Computed values

According to PBE0@PBE, antifluorite K2Se (space group Fm-3m) has a theoretical Eg of 3.78 eV. According to GGA-PBE, B2 ScPt has a theoretical Eg of 0.00 eV. Measurements on it find a band gap of 0 eV (CsCl type, a metal, no gap). According to GW (G0W0@PBE), zinc-blende ZnS (under 4.5 GPa) has a theoretical Eg of 3.61 eV. When ZnS (sphalerite, F-43m) at ambient pressure is measured, the band gap is 3.6 eV. According to HSE06@PBE, NaZnAs (sodium zinc arsenide) (space group P4/nmm) ((001)-plane biaxial strain: -1.5%) has a theoretical Eg of 1.22 eV.